Computed values

TiAg (space group Pmma) was studied in WC, where its electronic DOS in a window of about ±0.2 eV centered on the Fermi energy equals 0.939 states/eV per atom, its avg. Fermi velocity vF equals 3.049 10⁵ m/s, its spin polarization ratio near the Fermi energy equals 11.90 % and its maximum local spin moment equals 0.770 μB.
Within r2SCAN meta-GGA, NaLiSO4 (space group I-4) (in the NaLiSeO4 lattice) (remark: without LO-TO splitting) is found to have an ω_max(Γ) of 1095 cm^-1.